DFT results

tetragonal C2 O6 Zr1 (P42/nmc) by r²SCAN+rVV10 => net magnetic moment μ 0.0 Bohr magnetons per atom